| compound | case | functional | remark | shortest C–H bond length [angstrom] | longest C–H bond length [angstrom] | d(C–C) [angstrom] | C–Mo(surf) bond length [angstrom] | vertical offset Δz from the highest non-H atom of the pre-adsorption surface [angstrom] |
|---|---|---|---|---|---|---|---|---|
| clean Mo(110) surface | C atom (in C2H5; bonded to 3 H and C, and to Mo of the surface) of reacted EtI (split into C2H5 (on Mo) and I (on Mo)), coverage = 0.89/nm2 | r²SCAN+rVV10 | other products may be lower | 1.09 | 1.15 | 1.52 | 2.51 | 2.6 |